Computed values

TaMo4 in I4/m, +1.2% biaxial strain in the (001) plane by EAM (force field) -> frequency of the lowest Γ-point optical mode (negative values denote imaginary frequencies) 135.3 cm^-1
Au₃NbTe₄ in P4̄3m, -3% biaxial strain in the (110) plane by DFT (r2SCAN) -> frequency of the lowest Γ-point optical mode (negative values denote imaginary frequencies) 33.00 cm^-1, direction-averaged optical dielectric constant 10.33, n_∞ (orientational average) 3.214
Al₅As₂P₃ in R3m by PET-OMat-S (machine-learned potential) -> frequency of the lowest Γ-point optical mode (negative values denote imaginary frequencies) 55.66 cm^-1, lattice thermal conductivity at 300 K, averaged over x, y and z 43.26 W/(m K), in-plane (⊥ c) lattice thermal conductivity at 300 K 51.49 W/(m K), average κ_L at 300 K (isotopically pure) 43.26 W/(m K)
Ag2ZnSiSe4 in I-4 by DFT (r2SCAN) -> frequency of the lowest Γ-point optical mode (negative values denote imaginary frequencies) 21.56 cm^-1, lattice thermal conductivity at 300 K, averaged over x, y and z 0.637 W/(m K), in-plane (⊥ c) lattice thermal conductivity at 300 K 0.672 W/(m K), lattice thermal conductivity in the c direction at 300 K 0.568 W/(m K), average κ_L at 300 K (isotopically pure) 0.641 W/(m K)
CGaTi₂ in R3m by hybrid DFT (HSE06) -> frequency of the lowest Γ-point optical mode (negative values denote imaginary frequencies) 117.3 cm^-1
IrMoTa₂ in P4/mmm, on the lattice of Ta2MoCo by hybrid DFT (HSE06) (remark: doubtful: differences from other cells or methods may come from unequal k-meshes, smearings or other settings) -> frequency of the lowest Γ-point optical mode (negative values denote imaginary frequencies) 121.1 cm^-1
AlCu₂GaS₄ in I4̄ by PET-OMat-S (machine-learned potential) -> frequency of the lowest Γ-point optical mode (negative values denote imaginary frequencies) 76.16 cm^-1
Pb₃Sn₂Te₆Zn in C2/m by DFT (r2SCAN) -> frequency of the lowest Γ-point optical mode (negative values denote imaginary frequencies) -75.01 cm^-1